Calculated properties

crystal & symmetry & case & theory & remark & net magnetization [μB per atom] \\
\hline
MoRu$_{3}$V$_{2}$(101) surface & P4/mmm & 11.1 Å film & PBEsol & - & 0.11 \\
Co$_{4}$TaTi$_{5}$(110) surface & P4/mmm & 4.2 Å film & r2SCAN & doubtful & 0.07 \\
AlFeMnTi & F$\bar{4}$3m & - & AM05 & - & 0.51 \\
Cr$_{2}$HfN$_{5}$Zr$_{2}$ & C2/m & - & r2SCAN & - & 0.55 \\
Fe4CoGa & P4/mmm & (101) surface, 10.8 Å film & HSE12s & - & 2.39 \\
PPtTm(11$\bar{2}$0) surface & P$\bar{6}$m2 & 4.1 Å film & r2SCAN & - & 0.53 \\
FeNiPt & - & film with its surfaces parallel to the (100) planes, about 8 Å thick (on the ordered crystal's own axes) & PBEsol & - & 1.33 \\
C$_{8}$CrTa$_{4}$WZr$_{2}$ & P$\bar{1}$ & - & r2SCAN & - & 0.14 \\
MnPd$_{3}$Zn$_{4}$ & P4/mmm & - & BEEF-vdW & - & 0.39 \\
Co$_{2}$Ga$_{4}$IrNi & R$\bar{3}$m & - & r2SCAN+rVV10 & - & 0.27 \\
CoPt(10$\bar{1}$0) surface & P$\bar{3}$m1 & 4.6 Å film & HSE06 & doubtful: the cells may differ in a second way, such as a distortion that only some of them made, so their differences needn't come from the stated change & 1.25 \\
NbNiSi$_{2}$(100) surface & P4/nmm & 5.3 Å film & TM & - & 0.00 \\
CoCuPt$_{2}$ & R3m & - & HSE06 & - & 0.56 \\
CoMn$_{2}$O$_{6}$ & C2/m & - & r2SCAN+D3(BJ) & not the ground state & 0.78 \\
AlCCrZr(11$\bar{2}$0) surface & P$\bar{6}$m2 & 6.1 Å film & r2SCAN & - & 0.40 \\
ordered NpAs$_{0.25}$P$_{0.75}$ & Im$\bar{3}$m & - & PBEsol & - & 1.91 \\